At the r2SCAN+rVV10 level, Ni substituting for Co (6-fold site) in Ta6Co7 (space group R-3m) (1 in 28) shows a substitution energy E_sub of -0.26 eV.
According to r2SCAN, the point defect As_{Ge} in hexagonal Ti2Co3Ge (space group P6_3/mmc) (1 out of 6) has a substitution energy E_sub of -0.39 eV.
According to r2SCAN+rVV10+SOC, Si substituting for Al in ScInAlN3 (space group P2/m) (1 in 4) (remark: doubtful: it includes the strain energy of another functional's geometry) has a substitution energy E_sub of 2.31 eV.
According to PBEsol, Hg substituting for In in Ag2BiInS4 (space group Pmn21) (1 in 4) has a substitution energy E_sub of 1.61 eV.
At the r2SCAN+D3(BJ)-ATM level, Sr substituting for Ba in BaSi2 (space group P4332) (1 in 16) shows a substitution energy E_sub of 0.05 eV.
At the SevenNet-0 (machine-learned potential) level, the point defect Sb_{Te} (next to 3 Ca and 3 Sr) in trigonal SrCa2Te3 (space group P-3m1) (1 out of 12) shows a substitution energy E_sub of 1.79 eV.
At the r2SCAN+D3(BJ) level, Ga substituting for Sc in ScSCl (space group Pmmn) (1 in 8) shows a substitution energy E_sub of 4.49 eV.
At the PET-OMAD-S (machine-learned potential) level, the point defect Pb_{Ag} (site 2 of 2) in tetragonal MgAg2SnSe4 (space group I-4) (1 out of 8) shows a substitution energy E_sub of 0.14 eV.
According to r2SCAN, the point defect Sr_{Ba} in monoclinic BaC2 (space group C2/c) (1 out of 8) has a substitution energy E_sub of -0.06 eV.
At the mBEEF level, the point defect Rh_{Fe} in rhombohedral LiLa2FeO6 (space group R-3) (1 out of 4) (remark: not the ground state; doubtful: it includes the strain energy of another functional's geometry) shows a substitution energy E_sub of 2.09 eV.
At the r2SCAN level, the point defect Rb_{Ba} in tetragonal CsLi2BaBr5 (space group P4/mmm) (1 out of 4) shows a substitution energy E_sub of 4.46 eV.
According to r2SCAN, the point defect Cu_{Pb} (site 2 of 3) in trigonal Pb6STe5 (space group P-3m1) (1 out of 24) (remark: doubtful) has a substitution energy E_sub of 1.75 eV.
At the PET-MAD-S 1.6 (machine-learned potential) level, the point defect K_{Ba} in monoclinic Ba2SrTi3O9 (space group Cm) (1 out of 4) shows a substitution energy E_sub of 3.81 eV.
At the r2SCAN level, the point defect S_{Br} in tetragonal Cs2OsCl5Br (space group I4mm) (1 out of 4) shows a substitution energy E_sub of 0.83 eV.
According to r2SCAN+D3(BJ), the point defect P_{Se} in tetragonal Ag2Bi2O2SSe (space group P4mm) (1 out of 4) has a substitution energy E_sub of 1.90 eV.
According to HSE06, Pb substituting for Li (site 1 of 3) in Li2PtO3 (space group C2/m) (1 in 12) (remark: doubtful: it includes the strain energy of another functional's geometry) has a substitution energy E_sub of 5.43 eV.
According to r2SCAN, Hf substituting for Ti in C15 TiCo2 (space group Fd-3m) (1 in 8) has a substitution energy E_sub of -0.15 eV.
According to PBEsol, the point defect Fe_{Ru} in tetragonal MgRu2Ge2 (space group P4/mbm) (1 out of 12) has a substitution energy E_sub of 0.50 eV.
At the PBEsol level, the point defect P_{N} in tetragonal Sr2RhPtN (space group P4/mmm) (1 out of 6) shows a substitution energy E_sub of 1.53 eV.
According to r2SCAN+rVV10, Fe substituting for Co (site 2 of 2) in Hf3Zr3Co4Si6 (space group Amm2) (1 in 12) (remark: doubtful: it includes the strain energy of another functional's geometry) has a substitution energy E_sub of 0.61 eV.
According to PBEsol, the point defect Cd_{Mg} (site 1 of 5) in hexagonal Mg15Y (space group P-6m2) (1 out of 45) has a substitution energy E_sub of -0.25 eV.
At the r2SCAN level, the point defect Na_{Nb} (12-fold site) in monoclinic Nb3B4 (space group C2/m) (1 out of 15) shows a substitution energy E_sub of 2.97 eV.
At the PBEsol level, Si substituting for Al in Ca4Zn2Al (space group R-3m) (1 in 4) shows a substitution energy E_sub of -0.38 eV.
At the r2SCAN level, the point defect Zr_{Pt} in rhombohedral PtTe (space group R-3m) (1 out of 14) (remark: doubtful: it includes the strain energy of another functional's geometry) shows a substitution energy E_sub of -0.96 eV.